Computed values

cubic U<sub>3</sub>As<sub>4</sub> (space group I-43d), yttrium atom occupying a uranium lattice site, 1 in 12 | PET-OMat-S (machine-learned potential) | substitution energy: -1.10 eV
cubic IrRhZnAl (space group F-43m), (110) facet, 4.2 Å film | PBEsol+DMFT | calculated band gap: 0.00 eV
orthorhombic ZrSnS<sub>2</sub>Se<sub>2</sub> (space group Pmn2<sub>1</sub>), atomically thin sheet, 2 layers | DFT-LDA | electron affinity: 6.38 eV
rhombohedral BaSrCl<sub>4</sub> (space group R-3m), oxygen atom occupying a chlorine lattice site (10-fold site), 1 in 16 | DFT (PBEsol) | calculated widest gap near the Fermi level: 3.990 eV | calculated gap between filled and empty levels: 0.777 eV